Calculated properties

1. Q³ α-cristobalite SiO2(101) surface (4.9 SiOH nm⁻²), band of the Si-O stretch of O bonded to B and Si (mixed with the B-O stretch of O bonded to B and Si; the lower in wavenumber of 2 such; one mode per cell) at the reacting site after the step B-O-H* + Hf(NMe2)4 → B-O-Hf(NMe2)3* + HNMe2 (earlier: BCl3 binds at O-H and loses Cl as HCl, then H2O replaces the grafted group's Cl with OH, releasing HCl (twice)), computational cell 1.6 nm² in area: r²SCAN+rVV10 (remark: the product may have lower forms) mean bond length ⟨r⟩ of the stretching bonds 1.616 Å, Cartesian spring constant between the bonded atoms along the internuclear axis 26.3 eV/Å², contrib. of named motion to band 36 %
2. ordered In0.25Al0.75As [P-43m], Sn dopant on an Al site, ordered alloy: HSE06 hybrid DFT (remark: a lower state may be missing; a charge may not be stable; this method missed its lab check on levels) full width at half maximum of the emission band at 300 K for hole capture at charge 0 0.27 eV
3. initially unpassivated ruthenium (10-10) surface with chlorine adsorbed to an areal density of 13.1 atoms/nm², removal of one surface atom as RuCl4(g), periodic surface cell, 0.92 nm² in area: RPBE//r²SCAN+rVV10 (remark: not checked against measurements; a rebuilt layer, which a real surface needn't reach; an upper bound; r2SCAN+rVV10's magnetism here may be an artefact) minimum removal energy over the sites sampled, any ligands coming from the surface -0.55 eV
4. non-crystalline In-Zn oxide of metal composition In:Zn = 5:1, O atom (of a hydroxyl; neighbours In at 2.24 Å (which has 6 O), In at 2.27 Å (6 O), In at 2.33 Å (6 O); H at 1.007 Å; 1.01 Å from the defect) at interstitial H (charge +1; as a hydroxyl; nearest metals Zn at 2.2 Å, In at 2.5 Å, In at 2.5 Å, Zn at 2.7 Å and In at 2.8 Å), spectral broadening 1 eV, measured ZnO peak used as the energy calibration standard: r²SCAN with half a core hole (remark: not checked against measurements; a learned potential made the glass) O K-edge σ_abs at peak 1 of 3 0.83 Mb, O K-edge XAS peak cross-section (peak 2 of 3) 0.93 Mb, oxygen K-edge X-ray absorption cross section at peak 3 of 3 1.46 Mb
5. reaction AlH3(N(CH3)3)* → AlH3* + N(CH3)3* on Al/Rh-terminated RhAl(110) precovered with 15.8 Rh per nm², slab area 1.01 × 10⁻¹⁴ cm² per cell: r²SCAN+rVV10//rev-vdW-DF2 (remark: the same calculation in rev-vdW-DF2 missed its lab check on clean surfaces' barriers; an adsorbed state may be short-lived; it may split as it lands; only an estimate, as no saddle converged) barrier height from the adsorbed reactant to the transition state 1.87 eV
6. vapor-phase conversion of WF6 to W(CH3C(O)O)F5 by protonolysis with CH3C(O)OH (byproduct HF): PBE0-D3(BJ)//ωB97X-D3(BJ) (ωB97X-V for some structures) (remark: the same calculation in ωB97M-V missed its lab check on activation energies) ΔH‡ (298 K, singlet path, vs. separated reactants) 45.8 kJ mol⁻¹
7. A-type lanthana, defect pair of a Hf dopant on a La site and a La vacancy, charge -3, spin 1/2, about C1 symmetry, nucleus: La with 7 O at 2.32 to 2.76 Å, 6.77 Å from the atom with the most spin: PBEsol on HSE06 geometries (remark: not fully relaxed; probably depends on the cell's size) atomic spin population (Voronoi partitioning) 0.008 electrons
8. m-zirconium dioxide, Nb dopant on a Zr site, charge 0, spin 1/2, about C1 symmetry, nucleus: O with 3 Zr at 2.16 to 2.28 Å and 1 Nb at 2.17 Å, 2.17 Å from the atom with the most spin: r²SCAN on HSE06 geometries (remark: in a test radical the isotropic part was over 25% off the all-electron value) ¹⁷O hyperfine coupling (A_xx + A_yy + A_zz)/3 -1.58 MHz, uniaxial hyperfine constant b of the oxygen-17 nucleus (A∥ = a + 2b) -3.67 MHz
9. monoclinic hafnia [P21/c], defect pair of a Sc dopant on a Hf site and a Si dopant on a Hf site, charge 0, spin 1/2, about C1 symmetry, nucleus: Hf with 7 O at 2.02 to 2.33 Å, 3.54 Å from the atom with the most spin: PBEsol on HSE06 geometries (remark: a lower, rearranged state exists; the isotropic part lacks core polarization) ¹⁷⁷Hf Fermi contact hyperfine interaction -9.27 MHz, ¹⁷⁷Hf anisotropic hyperfine parameter b (A∥ = a + 2b) 0.69 MHz
10. heavily silicon-doped BAs (F-43m, 1.1×10²¹ dopant atoms/cm³ on 3.12% of the boron sites), non-SOC calculation, ordered array of neutral impurities, host at its undoped r2SCAN lattice constants: HSE06 on r²SCAN geometries (remark: not checked against measurements) carrier group velocity at the Fermi surface divided by that of the pristine host band, corrected for the array's zone folding 0.99, Bloch spectral weight of the unfolded band at the Fermi level E_F 94 %, Si-projected weight of the band at E_F 5.1 %, site-projected band weight at the Fermi surface (replaced atom, before doping) 1.4 %
11. 4H-SiC [P63mc], Sc on Si's site next to a vacancy of C, in its lowest form at each charge: HSE06 hybrid DFT (remark: not checked against measurements) ΔE^f (q = 0, hydrostatic, ΔV/V_0 = -1.5%) 101 meV, ΔE^f (q = 0, hydrostatic, ΔV/V_0 = +1.5%) -109 meV, ΔE_form (-2% biaxial strain, (001) plane, q = 0) 114 meV, ΔE_form (+2% biaxial strain, (001) plane, q = 0) -232 meV, formation energy at -1% strain under [100] uniaxial stress relative to the unstrained crystal, charge state 0, energetically most favourable orientation -46 meV, formation energy at +1% strain under [100] uniaxial stress relative to the unstrained crystal, charge state 0, energetically most favourable orientation -72 meV
12. bilayer of GaSe-type GaInSe2 (Se-In-Ga-Se from the bottom) on SnSe2 in AbC AbbA stacking, stacking order: bottom → top, anions: uppercase, in-plane lattices: strained to match: optB86b-vdW (remark: not checked against measurements) VBM relative to the vacuum level above -5.755 eV, vacuum-aligned CBM (top-side vacuum reference) -5.126 eV
13. SiF2 adsorbate on Ir(100): detailed balance with unit sticking on optB88-vdW//rev-vdW-DF2 (remark: the same calculation in rev-vdW-DF2 missed its lab check on binding energies) log10 of the desorption rate constant in s⁻¹ at 200 °C -17.6, log10 of the desorption rate constant in s⁻¹ at 300 °C -11.7, log10 of the desorption rate constant in s⁻¹ at 400 °C -7.5
14. gas-phase dissociation AlMe2(iPr-amd) → AlMe(iPr-amd) + CH3, iPr-amd: N,N'-diisopropylacetamidinato: ωB97M-V//ωB97X-D3(BJ) (remark: not checked against measurements) BDE at 0 K 3.82 eV
15. thermal ALD cycle NiCl2 → Al(N(CH3)2)3 → H2 for NiAl on the Al-terminated (100) face of NiAl, doses: 10 Pa for 2 s then 100 Pa for 10 s then 100 Pa for 10 s, with 5 s purges: a mean-field microkinetic model on rev-vdW-DF2 (worse than guessing on published processes) (remark: this model missed its lab check; growth may be false or begin too cold, as the functionals may put it too far downhill; growth from the precursor alone may be false; saturation is unsure, as dense layers rebuild the surface; by-products leave only because the model's crowding weakens their binding; self-limited growth, off the film's composition, with solid C favoured; growth may be false, as a reactant would probably just condense) net Al atom uptake per ALD cycle at 100 °C 0.00 atoms/nm², net Ni atom uptake per ALD cycle at 100 °C 2.9 atoms/nm²
16. O vacancy in the near-interface region of SiO2 on strained Si0.5Ge0.5(001) (matched to Si), 5.7 Å into the amorphous SiO2 from interface 1, total charge 0, reaction: Si-Si + HF → Si-F + H-Si: r²SCAN+rVV10 + transition-state theory with a kT/h prefactor (remark: one path at one site in one model; not checked against measurements) common logarithm of the zero-point-corrected back-reaction rate in s⁻¹ at 125 °C -32.9, common logarithm of the zero-point-corrected back-reaction rate in s⁻¹ at 400 °C -14.0
17. uncoated beta-Ga2O3(010), ordered monolayer of the thiol C18H38S (R-SH → RS* + H*, R = octadecyl, H* on a surface anion), grafting density 2.91 molecules/nm², 2 per simulation cell: optB88-vdW on rev-vdW-DF2 geometries (remark: this kind of calculation missed its lab check; such changes were mostly too negative) work function shift ΔΦ on coating (vacuum-level step, excluding band bending) -1.08 eV
18. non-crystalline In-Zn oxide of metal composition In:Zn = 1:3, O atom (bonded to 1 In and 3 Zn at 1.98 to 2.16 Å), non-defective cell, melt-quench realization 5: r2SCAN meta-GGA (remark: such values missed their lab check; a learned potential made the glass) ¹⁷O quadrupolar coupling constant C_Q -1.98 MHz, asymmetry parameter η of the electric field gradient tensor 0.84
19. amorphous In-Ga-Zn oxide (In:Ga:Zn = 3:1:1), O atom (of a hydroxyl; neighbours Zn at 2.02 Å (which has 4 O), In at 2.19 Å (6 O), In at 2.35 Å (6 O); H at 0.990 Å; 0.99 Å from the defect) at interstitial H (charge +1; as a hydroxyl; nearest metals Zn at 2.3 Å, In at 2.6 Å, In at 2.6 Å, In at 2.6 Å and In at 3.0 Å): LAK with a full core hole on r²SCAN geometries (remark: such values missed their lab check; a learned potential made the glass; the structure isn't a minimum in HSE06; includes a lasting rearrangement of the glass) O K-edge absorption onset shift relative to the same atom without the defect 2.20 eV, O K-edge XAS centroid shift vs. the same atom in the defect-free structure 1.19 eV
20. otherwise clean Si(001)-2×1, with its top layer of Ge, reaction SiHCl2* → SiCl2* + H* (decomposition of an adsorbed fragment; the group's H moves to a surface Ge atom that is two bonds from its site) at the two atoms of one dimer (Ge-SiHCl2 and Ge-H), 2.36 nm² cell: transition-state theory on HSE06-D3(BJ)//r²SCAN+rVV10 (remark: r2SCAN+rVV10 missed its lab check on barriers; a bare dimer is flat rather than buckled in some state; a lower path may exist; a spin crossing wasn't calculated; its electronic state is in doubt; the reference surface relaxed to a lower form) base-10 logarithm of the barrier-crossing rate constant in s⁻¹ at 400 °C 3.8, base-10 logarithm of the barrier-crossing rate constant in s⁻¹ at 600 °C 5.9, base-10 logarithm of the barrier-crossing rate constant in s⁻¹ at 800 °C 7.3, base-10 logarithm of the barrier-crossing rate constant in s⁻¹ at 1000 °C 8.3
21. Si (silicon), defect pair of a substitutional Au impurity and a substitutional Ga impurity, charge +1, spin 1/2, about Cs symmetry, nucleus: Si with 3 Si at 2.34 to 2.37 Å and 1 Ga at 2.39 Å, 6.12 Å from the atom with the most spin: PBEsol on HSE06 geometries (remark: the isotropic part lacks core polarization) isotropic HFCC of ²⁹Si -12.6 MHz, axial spin-dipolar term b of the ²⁹Si A-tensor (A∥ = a_iso + 2b) -4.80 MHz
22. gas-phase dissociation Sc(NH2)(OiPr)2⁺ → Sc(NH2)(OiPr) + OiPr⁺ (rearranged): ωB97M-V//ωB97X-D3(BJ) (remark: not checked against measurements) 0 K dissociation energy 2.47 eV
23. Ge (germanium), N-vacancy complex, at the measured lattice, charge -2, spin 1/2, about Cs symmetry, nucleus: Ge with 4 Ge at 2.45 to 2.47 Å, 4.32 Å from the atom with the most spin, mean of 2 alike: HSE06 hybrid DFT (remark: probably depends on the cell's size; sensitive to the k-mesh) atomic spin population (Voronoi partitioning) 0.016 electrons, s-orbital spin population in the atom's PAW sphere 0.002 electrons, atomic p spin population ρ_p (PAW sphere) 0.009 electrons
24. CH3OH adsorbed on Rh(211) precovered with 1.7 (EtCp) per nm², 1.78 nm² cell: optB88-vdW//rev-vdW-DF2 (remark: the same calculation in rev-vdW-DF2 missed its lab check on clean surfaces; the clean surface's cell may differ in width) coverage-induced change in adsorption energy from the clean surface (positive if weaker) 0.04 eV